Calculated properties

At the ωB97M-V//ωB97X-D3(BJ) level, the gas-phase dissociation AlH(SiMe3)⁻ → Al(SiMe3) + H⁻ (remark: not checked against measurements) shows a ΔE of dissociation at 0 K of 2.74 eV.